Calculated properties

According to r2SCAN meta-GGA, PtMoTi$_{2}$ (Fm$\bar{3}$m) has an elastic constant (C11) of 385 GPa, an elastic constant (C12) of 119 GPa and an elastic constant (C44) of 77.1 GPa.
At the r²SCAN+U level, MnZnLa$_{2}$O$_{6}$ (P2$_{1}$/c) shows an elastic constant (C44) of 79.6 GPa, an elastic constant (C55) of 86.2 GPa, an elastic constant (C66) of 69.5 GPa, an elastic constant (C15) of -5.7 GPa, an elastic constant (C25) of 2.8 GPa and an elastic constant (C35) of 0.3 GPa.